Simulation summary

Mn on Ga's site next to Sn on Ga's site in wurtzite GaN (P63mc) (charge 0, spin 5/2, about C1 symmetry, nucleus: Ga with 4 N at 1.90 to 1.96 Å, 3.14 Å from the atom with the most spin) was studied in HSE06 hybrid DFT, where its ⁶⁹Ga quadrupole coupling constant equals -11.9 MHz, its nuclear quadrupole coupling asymmetry η equals 0.29, its site spin magnetisation (Voronoi-cell integration) equals 0.010 electrons, its local s-channel spin population (PAW-sphere projection) equals 0.002 electrons, its p contribution to the site's PAW-sphere spin magnetisation equals 0.003 electrons and its Nd↑ − Nd↓ in the atom's PAW sphere equals 0.003 electrons.